First-principles data

According to r²SCAN, a Mo substitutional on Ta (MoTa) in TiTaW (P3m1) (1 out of 9) has a ΔE_sub of -0.2 eV. According to r²SCAN, Pb2Sn2S3Se(10-10) (R-3m) (4.8-Å-thick slab) has an ionization energy of 4.6 eV.